Computed values

formula  symmetry  case  functional  remark  kL (300 K, defect conc. 1e21 cm⁻³) [W/m-K]
4H-SiC  P63mc  Te on C's site, 4H polytype, quasi-cubic (k) C site, charge +2, no free-carrier scattering, averaged over directions  PBEsol (partly with r2SCAN force constants) + T-matrix and Boltzmann transport  the same calculation in r2SCAN missed its lab check on dopants that give free carriers; the defect's scattering is probably a little low; rough, as it's largely extrapolated to long waves; from a small supercell, whose images affect the defect strongly  41.1